DFT results

r²SCAN run on hexagonal Al3Be6CaMg2N9 (No. 173) finished: shear modulus of elasticity = 145 GPa, Young's modulus = 345 GPa
r²SCAN run on hexagonal Co3Ru (No. 187) finished: bulk modulus K = 241 GPa
r²SCAN run on tetragonal BeSi2Y2 (No. 127) finished: density ρ = 4.16 g/cc, decomposition energy (negative if stable) = 221 meV/atom, energy of cohesion = 4.85 eV per atom, density of states at the Fermi level = 0.25 per eV per atom
r²SCAN run on cubic Al2FeMn (No. 225), no spin finished: E_f = 0.07 eV per atom
r2SCAN+rVV10 run on Cu3WSe5 (P-421m) finished: mean atomic volume = 22.7 Å³/atom
r²SCAN run on (111) cubic CuNb6Ni surface (No. 200) finished: work function φ = 3.79 eV
r2SCAN+rVV10 run on ScPtGe3As9 (Pm) finished: calculated electronic band gap = 0.00 eV
r²SCAN run on orthorhombic N2NiZr (No. 63) finished: density ρ = 6.29 g/cc, energy of cohesion = 5.98 eV per atom
r²SCAN run on Co3Rh (Fm-3m) finished: mean atomic volume = 12.0 Å³/atom
r2SCAN+U run on V2NF3 (P4/mmm) finished: density ρ = 4.33 g/cc, decomposition energy (negative if stable) = 265 meV/atom
r²SCAN run on Y2Fe3Ru (R-3m), (0001) surface finished: work function φ = 3.08 eV
r2SCAN+rVV10 run on monoclinic AlS3Ti (No. 12) (remark: the magnetic order is undecided) finished: site magnetic moment (max.) = 0.70 μ_B, magnetic polarization J = 0.04 T, unsigned degree of spin polarisation at EF = 34 %, magnetic energy difference ΔE = E_other − EFM (lowest-energy other order) = 0.0 meV per magnetic atom